First-principles data

When Pb2SnSTeSe (space group C2) is calculated with PET-OMat-S (machine-learned potential) (remark: doubtful: the cell and its end members may not have kept one structure), the ΔH_mix relative to Pb2SnSSe2 (Imm2) and Pb2SnSTe2 (Imm2) is 11.15 meV per atom.

When Sn2Pb4S2TeSe3 (space group C2) is calculated with PET-OMat-S (machine-learned potential) (remark: doubtful: the cell and its end members may not have kept one structure), the ΔH_mix relative to Pb2SnSSe2 (Imm2) and Pb2SnSTe2 (Imm2) is 5.702 meV per atom.